Simulation summary

Crystal	System	Functional	Remark	Result
hydroxylated m-ZrO2(-111) with 4.5 bridging OH/nm²	reaction C4H10O3P* + H2 → BuPO3H2 + H* at a full inhibitor layer of butylphosphonic acid (bound by BuPO3H2 + OH* → PC4H10O3* + H2O; 4.5 per nm²), simulation cell cross-section 1.33 nm²	rev-vdW-DF2//r2SCAN+rVV10	r2SCAN+rVV10 missed its lab check on layers' densities and losses; other bonds change too; the reference surface relaxed to a lower form	reaction energy with the products still adsorbed, referenced to the separated reactants 2.55 eV; reaction energy to the fully separated products, referenced to the separated reactants 3.09 eV; ΔE_des (gaseous product) 0.53 eV
Al(N(CH3)2)2Cl* → Al(N(CH3)2)2* + Cl* on the Al/Rh-terminated RhAl(110) surface	-	rev-vdW-DF2	this method puts whole depositions too far uphill	energy of reaction with all species adsorbed separately 0.18 eV
reaction Cu(cod)* + O* → Cu(cyclo[CH2CH2CHCHCH2CHCHCH])* + OH* on Cu(111)	cod: 1,5-cyclooctadiene	optB88-vdW//rev-vdW-DF2	this method puts whole depositions too far uphill	energy of reaction with all species adsorbed separately 0.33 eV
surface dissociation step CHNH* + * → HCN* + H* on Al/Ir-terminated IrAl(110)	-	r2SCAN+rVV10//rev-vdW-DF2	not checked against measurements	energy of reaction with all species adsorbed separately 0.19 eV
TiSi(210) surface reaction SiHCl3* → SiCl3* + H* (Si-terminated slab, cell edges b < c < a)	-	r2SCAN+rVV10//rev-vdW-DF2	not checked against measurements	energy of reaction with all species adsorbed separately -0.33 eV
the reaction CH3OH* + Cl* → CH3O* + HCl* on Ni(111)	-	rev-vdW-DF2	not checked against measurements	energy of reaction with all species adsorbed separately 1.10 eV
the reaction cyclo[CH(Si)CHCHCHCH]* → (Cp)* + Si* on Si-terminated hexagonal MoSi2(10-11)	-	RPBE//rev-vdW-DF2	not checked against measurements	energy of reaction with all species adsorbed separately 0.52 eV
dissociation of adsorbed Ni(PF3) into Ni* and PF3* on Ni/Si-terminated NiSi(111)	-	optB88-vdW//rev-vdW-DF2	this method puts whole depositions too far uphill	energy of reaction with all species adsorbed separately 0.83 eV